Simulation summary

Q: What does r2SCAN give for orthorhombic Os$_{3}$Co (#47)?
A: The crystal density is 19.04 g/cm3, the E$_{compound}$ − E$_{competing}$ phases is 474 meV per atom, the E$_{coh}$ is 6.80 eV atom⁻¹ and the electronic DOS g(E$_{F}$) is 0.86 per eV per atom.

Task: estimate the an optimally tuned hybrid (PBE-based) result for monoclinic Mg$_{2}$Rb$_{2}$Te$_{3}$ (#15).
Answer: tuned amount of Fock exchange in the short range 47.0 % and spread of the Wannier function used for tuning 3.00 Å²

Task: estimate the r2SCAN result for rhombohedral TaHoC$_{2}$ (#166).
Answer: volume 13.0 Å³ per atom

Q: What does G0W0 from PBEsol give for cubic Fe$_{7}$Ge (#225)?
A: The G0W0/PBEsol hot-electron lifetime at 2 eV is 2.4 fs, the hot-electron inelastic scattering length at 2 eV by G0W0 starting from PBEsol is 0.7 nm, the hot-electron inelastic scattering length at 5 eV by G0W0 starting from PBEsol is 1.0 nm, the inelastic lifetime τ of 2 eV holes from PBEsol-based G0W0 is 2.5 fs, the hot-hole inelastic scattering length at 2 eV by G0W0 starting from PBEsol is 0.4 nm and the IMFP of majority-spin electrons relative to minority-spin electrons at 2 eV (single-shot GW, PBEsol orbitals) is 15.8.